Simulation summary

crystal, symmetry, system, method, remark, result
bixbyite In2O3, Ia-3, "Mn on In's site, charge +1, spin 3/2, on the In site with 6 O at a mean 2.18 Å, about S6 symmetry, nucleus: In with 6 O at 2.12 to 2.28 Å, 3.31 Å from the atom with the most spin, mean of 6 alike", DD-PBE0 on HSE06 geometries, -, quadrupole coupling eQVzz/h of ¹¹⁵In 153 MHz; net spin on the atom (in its Voronoi cell) 0.006 electrons
reaction RuH2(PF3)4(g) + O3(g) → Ru(s) + 4 PF3(g) + O2(g) + H2O(g), -, -, ωB97M(2) with measured sublimation enthalpies, the same calculation in ωB97M-V missed its lab check, reaction enthalpy at 298 K -1.75 eV
a-InGaZnO₄, -, "Ga atom (bonded to 4 O; 3.77 Å from the defect) at an O vacancy (charge +2; the missing O was bonded to 1 In and 2 Zn; nearest metals In at 2.2 Å, Zn at 2.4 Å, Zn at 2.5 Å, Ga at 2.7 Å and Ga at 2.8 Å)", LAK on r²SCAN geometries, such values missed their lab check; a learned potential made the glass, quadrupole coupling C_Q of ⁷¹Ga -10.3 MHz
the gas-phase reaction HfCpCl3 + SiH3OH → Hf(OSiH3)CpCl2 + HCl, -, "second reactant: a molecular model of a lone silanol, in its smallest model; surface modeled: silica", CCSD(T)//ωB97X-D3(BJ), not checked against measurements, reaction enthalpy at 298 K -5.4 kJ/mol